Computed values

SnGeSi (space group P-3m1), (0001) in-plane biaxial strain of +1.5% by rSCAN => density of states within about 0.2 eV of the Fermi level 0.031 states/eV per atom
C15 NbCr2 (space group Fd-3m) by SG4 => density of states within about 0.2 eV of the Fermi level 1.153 states/eV per atom
intermetallic SrMg2CuGa (space group I4mm), fixed SrMg2AuGa cell by SOGGA11 => density of states within about 0.2 eV of the Fermi level 0.684 states/eV per atom
intermetallic Sc2HfIr2 (space group P-3m1) by SCAN => density of states within about 0.2 eV of the Fermi level 0.536 states/eV per atom
ordered Ga0.5Al0.5P0.25Sb0.75 (space group R3m) by PBEsol => density of states within about 0.2 eV of the Fermi level 0.045 states/eV per atom, shear modulus (Hill average) 30.76 GPa, Young's modulus (Hill average) 78.21 GPa, elastic constant C11 99.84 GPa, elastic constant C12 36.69 GPa, elastic constant C13 31.09 GPa
Pd5InAs (palladium indium arsenide) (space group P4/mmm) by vdW-DF-C09 => density of states within about 0.2 eV of the Fermi level 0.175 states/eV per atom
MgSnZn2Te4 (magnesium tin zinc telluride) (space group C2/m), fixed CdSnZn2Te4 cell by HSE06 => density of states within about 0.2 eV of the Fermi level 0.090 states/eV per atom
Hf4CoSi (space group I422) by GAM => density of states within about 0.2 eV of the Fermi level 1.036 states/eV per atom
intermetallic RhPt3Zn4 (space group P4/mmm) by PBEsol => density of states within about 0.2 eV of the Fermi level 0.214 states/eV per atom, shear modulus (Hill average) 57.72 GPa, Young's modulus (Hill average) 158.3 GPa, elastic constant C11 321.3 GPa, elastic constant C12 107.8 GPa, elastic constant C13 186.2 GPa
BaAuAs2 (barium gold arsenide) (space group Cmcm) by optB88-vdW => density of states within about 0.2 eV of the Fermi level 0.409 states/eV per atom
WCu5 (space group R32), on the lattice of WPt5 by PBEsol (remark: doubtful: the cells may be in different spin or electronic states, so their differences needn't come from the stated change) => density of states within about 0.2 eV of the Fermi level 0.805 states/eV per atom, Drude plasma energy (mean over directions) 1.958 eV, Drude plasma energy (in the basal plane) 1.992 eV, Drude plasma energy (along c) 1.889 eV, resistivity times mean free path, ρλ (mean over directions) 31.14 10⁻¹⁶ Ω m², resistivity times mean free path, ρλ (in the basal plane) 32.24 10⁻¹⁶ Ω m²
SrLa2InN (space group P4/mmm) by HSE06 => density of states within about 0.2 eV of the Fermi level 0.331 states/eV per atom, shear modulus (Hill average) 43.44 GPa, Young's modulus (Hill average) 105.3 GPa, elastic constant C11 118.2 GPa, elastic constant C12 46.57 GPa, elastic constant C13 29.74 GPa
NdInOSe2 (space group P4/nmm), at 1.5 GPa by r2SCAN => density of states within about 0.2 eV of the Fermi level 0.895 states/eV per atom, spin polarisation near the Fermi level 97.03 %, largest spin moment on one atom 2.721 μB
ordered In0.8Ga0.2P0.2Sb0.8 (space group R3m) by LDA => density of states within about 0.2 eV of the Fermi level 0.046 states/eV per atom
CoPdCu2N (cobalt palladium copper nitride) (space group P4/mmm), (001) in-plane biaxial strain of -1.5% by PBEsol (remark: doubtful) => density of states within about 0.2 eV of the Fermi level 0.682 states/eV per atom, energy relative to the unstrained cell 5.113 meV/atom
PbGe (lead germanide) (space group P6_3mc) by r2SCAN => density of states within about 0.2 eV of the Fermi level 0.097 states/eV per atom
CoNiCuAl3 (space group P3m1) by PBEsol => density of states within about 0.2 eV of the Fermi level 0.420 states/eV per atom, shear modulus (Hill average) 74.36 GPa, Young's modulus (Hill average) 194.0 GPa, elastic constant C11 303.5 GPa, elastic constant C12 115.9 GPa, elastic constant C13 82.99 GPa
intermetallic Pt2Pd (space group I4/mmm) by SCAN+rVV10 => density of states within about 0.2 eV of the Fermi level 1.699 states/eV per atom, mean Fermi velocity 3.698 10⁵ m/s
Zr3WSi2 (zirconium tungsten silicide) (space group Fmm2) by LDA => density of states within about 0.2 eV of the Fermi level 0.617 states/eV per atom
intermetallic Zr2TiCu (space group P4/mmm) by r2SCAN+rVV10 => density of states within about 0.2 eV of the Fermi level 0.757 states/eV per atom, mean Fermi velocity 2.954 10⁵ m/s
intermetallic Ti2Ru3Al (space group P4/mmm) by rev-vdW-DF2 => density of states within about 0.2 eV of the Fermi level 0.424 states/eV per atom
intermetallic Hf2VPt (space group P4/mmm) by rev-vdW-DF2 => density of states within about 0.2 eV of the Fermi level 1.020 states/eV per atom, mean Fermi velocity 3.534 10⁵ m/s
intermetallic Mg2LaAg (space group F-43m) by MS2 => density of states within about 0.2 eV of the Fermi level 0.507 states/eV per atom, mean Fermi velocity 3.493 10⁵ m/s
In2Al3As5 (space group R-3m) by r2SCAN => density of states within about 0.2 eV of the Fermi level 0.437 states/eV per atom
fluorite-type lutetium dihydride, +3% shear deformation between [001] and [110] by optB88-vdW => density of states within about 0.2 eV of the Fermi level 0.198 states/eV per atom, mean Fermi velocity 7.038 10⁵ m/s, energy relative to the unstrained cell 2.306 meV/atom, shear stress 2.375 GPa
MgZr4Zn (space group P4/mmm) by LDA (remark: doubtful: it relaxed to a cell whose proportions differ from the given one's by over 8%) => density of states within about 0.2 eV of the Fermi level 0.928 states/eV per atom
Ti2V3Mn (space group R-3m) by r2SCAN => density of states within about 0.2 eV of the Fermi level 1.191 states/eV per atom
intermetallic AlPt2Zn2Ga2 (space group R-3m), fixed MgPt2Zn2Ga2 cell by PBEsol => density of states within about 0.2 eV of the Fermi level 0.329 states/eV per atom
Ti3Ge (space group Pm-3n) by HSE06 => density of states within about 0.2 eV of the Fermi level 1.167 states/eV per atom
antiperovskite Mn3HgN by MS2 (remark: not the ground state) => density of states within about 0.2 eV of the Fermi level 0.416 states/eV per atom, spin polarisation near the Fermi level -57.58 %, largest spin moment on one atom 3.400 μB
CuAgSn2N2O2 (space group Pm), fixed CuAgGe2N2O2 cell by r2SCAN => density of states within about 0.2 eV of the Fermi level 0.060 states/eV per atom
K3BiSe4 (potassium bismuth selenide) (space group Cmmm) by GAM (remark: doubtful: it relaxed to a cell whose proportions differ from the given one's by over 8%) => density of states within about 0.2 eV of the Fermi level 1.077 states/eV per atom